At the r2SCAN50 level, Sr3CoC3P3 (space group P63/m) shows a calculated electronic band gap of 2.2 eV.